Simulation summary

RPBE at r²SCAN's lattice gives a pair made of B substituting for Al and Zr substituting for Al in AlN (C1-symmetric defect with net charge +1) (remark: the structure may be metastable in r2SCAN; the defect has a further local mode, which wasn't calculated) a mean separation of the defect's boron atom from 3 neighbouring nitrogen atoms of 1.650 Å.